Calculated properties

harmonic transition-state theory on RPBE//rev-vdW-DF2 gives the reaction MoO2Cl2* → MoOCl2* + O* on Mo(110) precovered with 14.3 Al per nm² (1.12 nm² cell) (remark: may be too fast, as any rise to the separated fragments isn't counted) a log10 of the reaction probability per collision from the gas (300 °C) of 0.0.
harmonic transition-state theory on optB88-vdW//rev-vdW-DF2 predicts that the reaction Ru(C6H6)(chd)* → Ru(C6H6)* + chd* on Ru(10-15) precovered with 5.9 CO per nm² (1.69 nm² cell, chd: 1,3-cyclohexadiene) (remark: the same calculation in rev-vdW-DF2 missed its lab check on clean surfaces' barriers; the barrier may be too high, as the path starts above the reactants' lowest state; any barrier to entering the layer is left out; DFT didn't follow the whole path; may be too fast, as any rise to the separated fragments isn't counted) has a log10 of the reaction probability per collision from the gas (300 °C, if the layer doesn't block it) of 0.0.
harmonic transition-state theory on r2SCAN+rVV10//rev-vdW-DF2 predicts that the reaction Al(CH3)3* → Al(CH3)2* + CH3* on Al/Ir-terminated IrAl(110) precovered with 7.8 CH3 per nm² (1.02 nm² cell) (remark: the same calculation in rev-vdW-DF2 missed its lab check on clean surfaces' barriers; the surface itself rearranges; the layer rearranges into a higher form than its reference, and a lower one may exist; getting through the layer probably has a higher barrier; no saddle was found on the path) has a log10 of the reaction probability per collision from the gas (300 °C, if the layer doesn't block it) of -16.3.
harmonic transition-state theory on RPBE//rev-vdW-DF2 gives H loss from adsorbed N$_{2}$H$_{4}$ to give NH$_{2}$NH* and H* on Ir(111) after preadsorption of 1.9 C5H5 per nm² (surface cell area 1.61 nm²) (remark: the layer has a lower arrangement that the search missed; any barrier to entering the layer is left out) a log10 of the reaction probability per collision from the gas (300 °C, if the layer doesn't block it) of -8.5.
harmonic transition-state theory on rev-vdW-DF2 predicts that the reaction CH3CH(CH3)OH* → CH3C(CH3)OH* + H* on Rh(111) precovered with 9.9 F per nm² (1.01 nm² cell) (remark: this method missed its lab check on clean surfaces' barriers; the barrier may be too high, as the path starts above the reactants' lowest state; any barrier to entering the layer is left out; only an estimate, as no saddle converged; may be too fast, as any rise to the separated fragments isn't counted) has a log10 of the reaction probability per collision from the gas (300 °C, if the layer doesn't block it) of -0.4.
harmonic transition-state theory on RPBE//rev-vdW-DF2 gives the elementary step SiHCl$_{3}$* → SiCl$_{3}$* + H* on CoSi(100) (Co/Si termination, Cl precoverage 8.5 nm⁻²) (surface cell area 1.17 nm²) (remark: the layer rearranges into a higher form than its reference, and a lower one may exist; any barrier to entering the layer is left out; may be too fast, as any rise to the separated fragments isn't counted) a log10 of the reaction probability per collision from the gas (300 °C, if the layer doesn't block it) of -37.3.
harmonic transition-state theory on r2SCAN+rVV10//rev-vdW-DF2 predicts that the reaction SiHCl$_{3}$* → SiHCl$_{2}$* + Cl* on Si-terminated NbSi$_{2}$(10-12) precovered with 3.9 CH$_{3}$O per nm² (surface cell area 1.53 nm²) (remark: the same calculation in rev-vdW-DF2 missed its lab check on clean surfaces' barriers; the path may rise further; only an estimate, as no saddle converged; may be too fast, as any rise to the separated fragments isn't counted) has a log10 of the reaction probability per collision from the gas (300 °C, if the layer doesn't block it) of -3.4.
harmonic transition-state theory on r2SCAN+rVV10//rev-vdW-DF2 gives the reaction H2* → 2 H* on Si-terminated MnP-type RhSi(011) (axes b < a < c) precovered with 15.2 H per nm² (surface cell area 1.58 nm²) (remark: the same calculation in rev-vdW-DF2 missed its lab check on clean surfaces' barriers; any barrier to entering the layer is left out) a log10 of the reaction probability per collision from the gas (300 °C, if the layer doesn't block it) of -3.2.
harmonic transition-state theory on r2SCAN+rVV10//rev-vdW-DF2 predicts that Al(C$_{2}$H$_{5}$)$_{3}$* → Al(C$_{2}$H$_{5}$)$_{2}$* + C$_{2}$H$_{5}$* on the (110) face of NiAl, Al/Ni-terminated, with 1.2 iPr-amd nm⁻² preadsorbed (1.64 nm² cell, iPr-amd: N,N'-diisopropylacetamidinate) (remark: the same calculation in rev-vdW-DF2 missed its lab check on clean surfaces' barriers; an earlier saddle may be higher; may be too fast, as any rise to the separated fragments isn't counted) has a log10 of the reaction probability per collision from the gas (300 °C, if the layer doesn't block it) of -1.5.
harmonic transition-state theory on rev-vdW-DF2 gives the decomposition of SiHCl$_{3}$* to SiCl$_{3}$* + H* over silicon-terminated TaSi$_{2}$(10-12) with preadsorbed bromine (7.9 atoms/nm²) (surface cell area 1.53 nm²) (remark: this method missed its lab check on clean surfaces' barriers; the layer has a lower arrangement that the search missed; the barrier may be too high, as the path starts above the reactants' lowest state; the surface itself rearranges; the layer rearranges into a higher form than its reference, and a lower one may exist; may include a further rebuilding of the surface; may be too fast, as any rise to the separated fragments isn't counted) a log10 of the reaction probability per collision from the gas (300 °C, if the layer doesn't block it) of -19.3.
harmonic transition-state theory on optB88-vdW//rev-vdW-DF2 predicts that the reaction Ni(iPr-amd)2* → Ni(CH3CH(CH3)NC(CH2)NCH(CH3)CH3)(iPr-amd)* + H* on Ni/Si-terminated NiSi(111) precovered with 1.3 N(CH3)2 per nm² (1.54 nm² cell, iPr-amd: N,N'-diisopropylacetamidinate) (remark: the same calculation in rev-vdW-DF2 missed its lab check on clean surfaces' barriers; may be too fast, as any rise to the separated fragments isn't counted) has a log10 of the reaction probability per collision from the gas (300 °C, if the layer doesn't block it) of 0.0.
harmonic transition-state theory on RPBE//rev-vdW-DF2 gives the reaction Ti(N(CH3)2)2Cl2* → Ti(N(CH3)2)Cl2* + N(CH3)2* on Al-terminated γ-TiAl(110) precovered with 3.7 N(CH3)2 per nm² (surface cell area 1.37 nm²) (remark: the layer rearranges into a higher form than its reference, and a lower one may exist; may be too fast, as any rise to the separated fragments isn't counted) a log10 of the reaction probability per collision from the gas (300 °C, if the layer doesn't block it) of -61.1.
harmonic transition-state theory on RPBE//rev-vdW-DF2 predicts that MoO$_{2}$Cl$_{2}$(ads) → MoO$_{2}$Cl(ads) + Cl(ads) on Mo$_{3}$Si(110) (Si termination, Si precoverage 8.9 nm⁻²) (surface cell area 1.35 nm²) (remark: no saddle, as the path falls straight to the products; may be too fast, as any rise to the separated fragments isn't counted) has a log10 of the reaction probability per collision from the gas (300 °C) of 0.0.
harmonic transition-state theory on optB88-vdW//rev-vdW-DF2 predicts that HBr* → Br* + H* on Si-terminated tetragonal MoSi$_{2}$(112) with 6.5 Br/nm² precoverage (surface cell area 1.24 nm²) (remark: the same calculation in rev-vdW-DF2 missed its lab check on clean surfaces' barriers; the layer has a lower arrangement that the search missed; the surface itself rearranges) has a log10 of the reaction probability per collision from the gas (300 °C, if the layer doesn't block it) of -3.5.
harmonic transition-state theory on RPBE//rev-vdW-DF2 gives the reaction Al(C2H5)3* → Al(C2H5)2* + C2H5* on Al-terminated Al3Ta(110) precovered with 17.9 Ta per nm² (1.4 nm² cell) (remark: no saddle, as the path falls straight to the products; may be too fast, as any rise to the separated fragments isn't counted) a log10 of the reaction probability per collision from the gas (300 °C) of 0.0.